1. rhombohedral ordered Sn0.25Ge0.75 (R-3m): r²SCAN lattice constant a 4.179 Å, lattice constant c 40.99 Å, density 5.409 g/cm³, mean distance to the nearest neighbour 2.494 Å, shortest distance from Ge to its first shell of neighbours 2.456 Å, longest distance from Ge to its first shell of neighbours 2.597 Å
2. B8 MgO: DSH computed band gap 8.01 eV; vs lab value: MgO (Fm-3m): band gap = 7.6 eV
3. monoclinic SrRu2S4O2 (C2), +2% biaxial strain in the (001) plane, other dimensions held: r²SCAN (remark: without LO-TO splitting) highest zone-center phonon 519 cm⁻¹
4. CaZn2Ga2N4 (Cm): PET-OMat-S (machine-learned potential) volume 12.6 Å³ per atom
5. orthorhombic Ni2AuCu (Cmmm): LAK magnetic moment 0.35 μB per atom
6. tetragonal HfRuCuSi2 (I-4m2), +0.75% biaxial strain in the (001) plane: r²SCAN lowest optical phonon at the zone centre (negative if imaginary) 112.2 cm⁻¹
7. rhombohedral ordered KSn0.5Ge0.5Br3 (R3), on the lattice of Ag2SnGeBr6: r²SCAN (remark: doubtful: this method may have relaxed the cell to another structure than the given one) computed band gap 1.25 eV
8. ZrTi2AgN (P4/mmm), +1% uniaxial strain along [110]: r2SCAN+D3(BJ)+SOC density of states within about 0.2 eV of the Fermi level 0.784 states/eV per atom, energy relative to the unstrained cell 1.080 meV/atom, uniaxial stress, positive in tension 2.400 GPa
9. Mg2KGaS4 (I-42m): HSE (remark: doubtful) hole mass (harmonic mean over directions) 1.753 m_e
10. tetragonal Ba2ZrS2Se2 (I4/mmm): GGA-PBEsol computed band gap 0.28 eV
11. Mg2HgZnS4 (P3m1), at 2 GPa: HSE computed band gap 2.22 eV
12. cubic perovskite CsYbCl3 (Pm-3m), +1.6% uniaxial strain along [110]: SG4 (remark: without LO-TO splitting) highest zone-center phonon 233 cm⁻¹
13. cubic HfAuAgZn (F-43m), on the lattice of HfAuCuZn: r²SCAN lowest optical phonon at the zone centre (negative if imaginary) 121.5 cm⁻¹
14. tetragonal BaMn2Sb2 (I4/mmm), +1% uniaxial strain along [100]: GGA-PBEsol (remark: not the ground state; without LO-TO splitting) highest zone-center phonon 212 cm⁻¹
15. 1T-PtTe2, -2.4% biaxial strain in the (0001) plane, other dimensions held: rSCAN density of states within about 0.2 eV of the Fermi level 0.393 states/eV per atom, mean Fermi velocity 5.482 10⁵ m/s, energy relative to the unstrained cell 19.90 meV/atom, mean in-plane stress, positive in tension -5.314 GPa
16. tetragonal HfMo2VC4 (P4/mmm): HSE (remark: doubtful: it includes the strain energy of another functional's geometry) formation energy -0.24 eV per atom
17. monoclinic Mg3Pd6AgAu2 (C2/m): EAM (force field) elastic Debye temperature 229.4 K
18. orthorhombic Ge7C (Pmm2): SevenNet-0 (machine-learned potential) (remark: doubtful: it relaxed to a cell whose proportions differ from the given one's by over 8%; without LO-TO splitting) highest zone-center phonon 552 cm⁻¹
19. tetragonal Al2Te5 (I4/m): GGA-PBEsol volume 30.5 Å³ per atom
20. orthorhombic ordered NaAl0.5In0.5H4 (Amm2): RPA@r2SCAN formation energy -0.11 eV per atom
21. tetragonal MgLaAl2 (P4/mmm): HSE formation energy -0.31 eV per atom
22. monoclinic MgHg2TeSSe (P2_1): GGA-PBEsol formation energy -0.49 eV per atom
23. monoclinic LaAuS2 (P2_1/m): GGA-PBEsol computed band gap 1.41 eV
24. orthorhombic ordered Cd0.2Hg0.2Zn0.6Se (Imm2): GGA-PBEsol (remark: without LO-TO splitting) highest zone-center phonon 225 cm⁻¹